At the PBEsol level, D019 MoRh3 [No. 194] shows a DOS near EF (about ±0.4 eV) of 0.791 states/eV per atom and a highest phonon frequency at q = 0 for the cell used in the calculation of 244.1 cm-1.

At the PBEsol level, Co2NiCu3Zn3Al3 [No. 35] shows a DOS near EF (about ±0.4 eV) of 0.440 states/eV per atom, a near-EF spin polarization of -3.73 %, a highest phonon frequency at q = 0 for the cell used in the calculation of 354.4 cm-1, a maximum local spin moment of 0.464 Bohr magnetons and a formation energy referenced to the P4mm phases of NiCuZnAl and CoCuZnAl of 6.465 meV/atom.

According to r²SCAN, FeIr3 [No. 123] (biaxially strained by +2.4% in the (110) plane) has a DOS near EF (about ±0.4 eV) of 0.959 states/eV per atom, a highest phonon frequency at q = 0 for the cell used in the calculation of 202.7 cm-1, a maximum local spin moment of 3.305 Bohr magnetons, a strain energy per atom of 29.61 meV/atom and a half-trace of the in-plane stress tensor (compression negative) of 13.62 GPa.

According to optB88-vdW, Nb2Mo2Se5Te3 [No. 156] has a DOS near EF (about ±0.4 eV) of 0.456 states/eV per atom, a near-EF spin polarization of -2.06 % and a maximum local spin moment of 0.213 Bohr magnetons.

At the PBEsol level, Ti2PbO2 [I4/mmm] shows a DOS near EF (about ±0.4 eV) of 0.758 states/eV per atom, a near-EF spin polarization of 37.67 %, a highest phonon frequency at q = 0 for the cell used in the calculation of 600.2 cm-1 and a maximum local spin moment of 0.390 Bohr magnetons.

At the HSE06 level, Ta3Co2Rh3 [No. 65] shows a DOS near EF (about ±0.4 eV) of 0.452 states/eV per atom, a highest phonon frequency at q = 0 for the cell used in the calculation of 238.3 cm-1 and a formation energy referenced to the Cmmm phases of Ta3Rh5 and Ta3Co5 of 48.74 meV/atom.

According to PBEsol, CdHgSb2As2 [No. 6] has a DOS near EF (about ±0.4 eV) of 0.377 states/eV per atom, a highest phonon frequency at q = 0 for the cell used in the calculation of 173.5 cm-1 and a formation energy referenced to the R3m phases of HgSbAs and CdSbAs of 3.383 meV/atom.

At the HSEsol level, IrPtO4 [Cmmm] (remark: doubtful: the cells may be in different spin or electronic states, so their differences needn't come from the stated change) shows a DOS near EF (about ±0.4 eV) of 0.330 states/eV per atom.

According to HSE06, Pt2SSeTe2 [No. 8] has a DOS near EF (about ±0.4 eV) of 0.222 states/eV per atom.

At the optPBE-vdW level, NbPt5 [No. 10] shows a DOS near EF (about ±0.4 eV) of 0.823 states/eV per atom.

At the PBEsol level, MnFe2In3 [No. 123] shows a DOS near EF (about ±0.4 eV) of 1.053 states/eV per atom, a near-EF spin polarization of -58.31 %, a highest phonon frequency at q = 0 for the cell used in the calculation of 224.4 cm-1 and a maximum local spin moment of 3.116 Bohr magnetons.

At the AM05 level, ZrTi3N2 [Imma] (at 8 GPa) shows a DOS near EF (about ±0.4 eV) of 0.512 states/eV per atom.

At the PBEsol level, RhNiMgIn [Pmmm] shows a DOS near EF (about ±0.4 eV) of 0.361 states/eV per atom and a highest phonon frequency at q = 0 for the cell used in the calculation of 328.9 cm-1.

At the HSE06 level, Pd3Ag2AuO6 [P2/m] shows a DOS near EF (about ±0.4 eV) of 0.240 states/eV per atom.

At the rev-vdW-DF2 level, TiNbWAl [Cmm2] shows a DOS near EF (about ±0.4 eV) of 0.590 states/eV per atom.

According to LDA, Cu3InGa2Te6 [No. 8] has a DOS near EF (about ±0.4 eV) of 0.186 states/eV per atom.

According to PBEsol, La6As2PSb3 [No. 12] has a DOS near EF (about ±0.4 eV) of 0.231 states/eV per atom.

At the PBEsol level, Ta3AlC2 [No. 194] (pressure: 4 GPa) shows a DOS near EF (about ±0.4 eV) of 0.185 states/eV per atom.

At the MGGAC level, SnGeMnTe4 [Cm] shows a DOS near EF (about ±0.4 eV) of 0.316 states/eV per atom, a near-EF spin polarization of 11.07 % and a maximum local spin moment of 4.227 Bohr magnetons.

According to r2SCAN+SOC, Ba4ZnCd3Sn4 [No. 44] has a DOS near EF (about ±0.4 eV) of 0.278 states/eV per atom.

According to r²SCAN, Au2Cu [No. 12] has a DOS near EF (about ±0.4 eV) of 0.284 states/eV per atom.

At the BLYP level, Pt2Cu3Ag3 [No. 69] shows a DOS near EF (about ±0.4 eV) of 0.339 states/eV per atom.

At the vdW-DF3-opt1 level, In3Sn2GeSb3 [No. 146] shows a DOS near EF (about ±0.4 eV) of 0.390 states/eV per atom and a formation energy referenced to the P3m1 phases of InSnSb and InGeSb of 6.522 meV/atom.

According to rev-vdW-DF2, Cu3In3SeS5 [No. 157] has a DOS near EF (about ±0.4 eV) of 0.146 states/eV per atom.

At the r2SCAN+SOC level, B2 VRu [No. 221] shows a DOS near EF (about ±0.4 eV) of 1.568 states/eV per atom.

According to HSE06, W10AgAu [No. 12] (at the lattice parameters of Ta10AgAu) has a DOS near EF (about ±0.4 eV) of 0.506 states/eV per atom.

At the LDA level, L10 CoFe shows a DOS near EF (about ±0.4 eV) of 1.851 states/eV per atom and a maximum local spin moment of 1.985 Bohr magnetons. Experimentally, CoFe (CuZn type, Pm-3m) has an ordered moment of 3 μB (for Fe, ordered state).

At the r²SCAN level, Ru3Zn2Ge [No. 10] shows a DOS near EF (about ±0.4 eV) of 0.983 states/eV per atom and a highest phonon frequency at q = 0 for the cell used in the calculation of 276.6 cm-1.

According to HSE06, La2YAlN [No. 123] has a DOS near EF (about ±0.4 eV) of 0.351 states/eV per atom.

At the r2SCAN+SOC level, Pd4CuAuSn4 [No. 12] shows a DOS near EF (about ±0.4 eV) of 0.292 states/eV per atom.

According to optB86b-vdW, Ni4Sn5Ge3 [No. 215] (remark: doubtful) has a DOS near EF (about ±0.4 eV) of 0.404 states/eV per atom.

According to optB88-vdW, Au2InSnBiSb [No. 115] has a DOS near EF (about ±0.4 eV) of 0.440 states/eV per atom.